First-principles data

PBEsol predicts that the (110) surface plane of Mn2CoSn (space group F-43m) (8.4 Å film) has a mean nearest-neighbor separation of 2.512 Å, a slab thickness d between the centres of the outermost atoms of 8.152 Å and a minimum interatomic distance of 2.442 Å.
r2SCAN predicts that neutral antisite W on the Mo sublattice (W_Mo) in Nb2WMo (space group P4/mmm) (32-atom cell) has an average outward breathing displacement of the defect's nearest neighbours of 0.005 Å and a largest atomic shift in the host crystal of 0.008 Å.
LDA predicts that a 2D sheet of YTeBr (space group Pmmn) (2 layers) has a cleaving energy of 0.2 J m-2.
HSE06 predicts that a neutral Ca vacancy (V_Ca) (16-fold site) in Ca3Pt2Ni7 (space group R-3m) (36-atom cell) (remark: doubtful) has a total magnetic moment per cell of 14.24 Bohr magnetons.
r2SCAN gives Ba2SH2 (space group P-3m1) a directionally averaged hole effective mass (harmonic mean) of 0.721 mₑ.
PET-MAD-S 1.6 (machine-learned potential) predicts that antifluorite dimagnesium carbide has a bulk modulus of 91 GPa. Experimentally, it has a bulk modulus of 87 GPa (cubic).
HSE06 gives a Re-for-Mo substitution (Re_Mo) in MoPt2Cu (space group P4/mmm) (1 in 8) a density of states within about 0.4 eV of the Fermi energy of 0.416 states/eV per atom.
PET-OMat-S+D3(BJ) (machine-learned potential) gives Sb substituting for Bi (site 2 of 2) in RbKSn2Bi2 (space group P3m1) (1 in 8) a substitution energy of -0.2 eV.
r2SCAN+rVV10 gives the (10-10) surface of NiRhF6 (space group R-3) (5.7 Å film) an electron affinity χ of 7.7 eV.
SCAN predicts that a neutral Ir interstitial in Ir2HgO6 (space group P-31m) (27-atom cell) has a density of states within about 0.4 eV of the Fermi energy of 0.550 states/eV per atom, a spin polarisation in the vicinity of the Fermi level of 2.18 %, a total magnetic moment per cell of 1.891 Bohr magnetons and a maximum local spin moment of 0.199 Bohr magnetons.
PBEsol gives Ca2Au10AlGa (space group P-4m2) a cell volume per atom of 19 Å^3/atom.
HSE06+D3(BJ) gives a Rh-for-As substitution (Rh_As) (3-fold site) in monoclinic arsenic tritelluride (1 in 12) (remark: doubtful) a theoretical widest DOS gap near the Fermi level EF of 0.790 eV and a theoretical energy separation between the highest filled and lowest empty states of 0.790 eV. Experiment gives undoped As2Te3 (C2/m) a band gap of 1.0 eV (298 K).
PBEsol gives a neutral Cr vacancy in CrSi2 (space group Fddd) (36-atom cell, Si-rich) a formation enthalpy of 1.7 eV.
LDA predicts that the (100) surface plane of YAgS2 (space group C2/m) (13.0 Å film) (remark: doubtful: it includes the strain energy of another functional's geometry) has a surface energy per unit area of 0.5 J m-2.
r2SCAN+SOC predicts that a neutral W vacancy (V_W) (next to 6 Mo and 2 Nb) in NbW6Mo5 (space group Immm) (24-atom cell) has a density of states within about 0.4 eV of the Fermi energy of 0.530 states/eV per atom.
r2SCAN predicts that the (001) surface of HfZr4C4 (space group I4/m) (9.3 Å film) has a workfunction of 3.6 eV.
MACE-MPA-0 (machine-learned potential) predicts that MnNi4Si4Ge2 (space group C2) has an arithmetic mean of the Voigt and Reuss shear moduli of 47.07 GPa, a Young's modulus (Voigt–Reuss–Hill average) of 126.0 GPa, a highest Γ-point phonon frequency of the simulation cell of 425.8 cm⁻¹, an alloy formation enthalpy from the I-42m parent compounds MnNi4Ge6 and MnNi4Si6 of 4.843 meV per atom, a ν (Hill average) of 0.338 and a longitudinal sound speed in the polycrystalline material of 5.732 km/s.
BEEF-vdW gives the (110) surface plane of Ga2SiS (space group I-42d) (11.7 Å film) (remark: doubtful: it includes the strain energy of another functional's geometry) a surface energy per unit area of 0.7 J m-2.
HSEsol predicts that a (110) surface slab of Zr2TaFe (about 9 Å thick, with Co for the outermost Fe) has a density of states within about 0.2 eV of the Fermi energy of 0.547 states/eV per atom.
HSE06 gives a Cl-for-O substitution (Cl_O) in spinel Mg2VO4 (1 in 16) a density of states within about 0.4 eV of the Fermi energy of 0.001 states/eV per atom, a total magnetic moment per cell of 5 Bohr magnetons and a maximum local spin moment of 1.529 Bohr magnetons.
HSE12s predicts that the (110) surface plane of Sc2ZnN (space group Cmcm) (9.3 Å film) has a theoretical electronic band gap of 0.0 eV.
mBEEF predicts that neutral antisite Te on the In sublattice (Te_In) in KInTe2 (space group I4/mcm) (32-atom cell, from the pure elements) (remark: doubtful: it includes the strain energy of another functional's geometry) has a formation enthalpy of 2.5 eV.
HSE12s gives Ti2AgAl3 (space group P3m1) a theoretical electronic band gap of 0.0 eV.
LDA predicts that Re substituting for Se (site 2 of 2) in gamma-GaSe (space group R3m) (1 in 14) has a total magnetic moment per cell of 3 Bohr magnetons.
r2SCAN+rVV10+SOC predicts that Ga substituting for Sn in A15 Nb3Sn (space group Pm-3n) (1 in 8) has a density of states within about 0.4 eV of the Fermi energy of 1.104 states/eV per atom.
MACE-MPA-0+D3(BJ) (machine-learned potential) predicts that the (100) surface of PbCdZn2Se4 (space group I-4) (9.2 Å film) has a surface energy per unit area of 0.4 J m-2.
PBEsol gives C15 LuRh2 (space group Fd-3m) a density of states within about 0.4 eV of the Fermi energy of 0.719 states/eV per atom.
PBEsol gives CoCu6Al (space group R-3m) a density of states within about 0.4 eV of the Fermi energy of 0.655 states/eV per atom, a spin polarisation in the vicinity of the Fermi level of -46.60 % and a maximum local spin moment of 1.398 Bohr magnetons.
SOGGA gives Hg6Zn3Cd3Se4Te8 (space group C2) (remark: doubtful: it includes the strain energy of another functional's geometry) an alloy formation enthalpy from the Pmm2 parent compounds Hg3Zn3Se2Te4 and Hg3Cd3Se2Te4 of -1.916 meV per atom.
PBEsol predicts that Mn2Fe3Co6Ge (space group Immm) has an E_f of -0.1 eV/atom.
HSE06 gives the (100) surface of YRhPO (space group P4/nmm) (7.8 Å film) (remark: doubtful) a theoretical lowest direct band-gap energy E_dir of 0.762 eV.
MACE-MPA-0 (machine-learned potential) gives Ca3Ag2Ge4 (space group C2/m) an arithmetic mean of the Voigt and Reuss shear moduli of 22.15 GPa, a Young's modulus (Voigt–Reuss–Hill average) of 58.12 GPa, a ν (Hill average) of 0.312, a longitudinal sound speed in the polycrystalline material of 4.002 km/s, a transverse sound velocity vt of the polycrystalline aggregate of 2.092 km/s and a Debye temperature from elastic wave velocities of 245.6 K.